perovskite-phase BaTiO₃ with Nd occupying 3 of the Ba sites and Al occupying 3 of the Ti sites in 8 formula units, P1, one SQS, σ_ij = 0, pseudocubic frame with a ≤ b ≤ c by PBEsol on r2SCAN+rVV10 geometries (remark: not checked against measurements) => mean Born effective charge of O along a -2.87 e, mean Born effective charge of O along b -2.95 e, mean Born effective charge of O along c -2.93 e
rock-salt BaO supercell with 4 of its 16 Ba atoms replaced by Ca, P1, one SQS, σ_ij = 0, pseudocubic frame with a ≤ b ≤ c by PBEsol on r2SCAN+rVV10 geometries (remark: not checked against measurements) => mean Born effective charge of O along a -2.66 e, mean Born effective charge of O along b -2.64 e, mean Born effective charge of O along c -2.65 e